Computed values

compound & symmetry & system & method & remark & result \\
\hline
ReFeP & Pnma & - & HSE06 & - & density of states N(E) averaged over approximately E$_F$ ± 0.4 eV 0.145 states/eV per atom \\
NiAlS2 & I-42d & Pt substituting for Ni, 25% Pt & r2SCAN+SOC & doubtful: the cells may differ in a second way, such as a distortion that only some of them made, so their differences needn't come from the stated change & density of states N(E) averaged over approximately E$_F$ ± 0.4 eV 0.252 states/eV per atom; maximum local spin moment 1.033 μB \\
FeSi$_2$ & P4/mmm & beryllium atom occupying a silicon lattice site ($\mathrm{Be_{Si}}$), sublattice concentration 1/16 & HISS & - & density of states N(E) averaged over approximately E$_F$ ± 0.4 eV 0.116 states/eV per atom \\
Ag2CuSn & Pm & - & r²SCAN & doubtful & density of states N(E) averaged over approximately E$_F$ ± 0.4 eV 0.242 states/eV per atom \\